Calculated properties

With PBE, we obtain for bcc Fe(001) (d_slab = 14.2 Å) a work function Φ of 3.9 eV. In experiments on the (001) surface of Fe (Im-3m), the work function is 4.68 eV (bcc, single crystal, (001) face). With PBEsol, we obtain for tetragonal TaSTe(001) (#119) (d_slab = 5.2 Å) a work function Φ of 4.8 eV. Calculations on the (010) surface of NbWSi4 (Cmmm) (12.1 Å film) with PBE yield a work function Φ of 4.3 eV. Calculations on tetragonal AlGa2AsSb2(100) (#119) (d_slab = 8.0 Å) with PBE+D3(BJ) yield a work function Φ of 4.4 eV.